First-principles data

gaseous InBr3(OMe2)⁺ (doublet, cation of: tribromo(dimethyl ether)indium) was studied in ωB97X-D3(BJ), where its largest Br–In–O bond angle equals 108 deg.
Within ωB97X-D3(BJ), gaseous InBr3(thf)⁺ (doublet, cation of: tribromo(tetrahydrofuran)indium) is found to have a largest Br–In–O bond angle of 108 deg.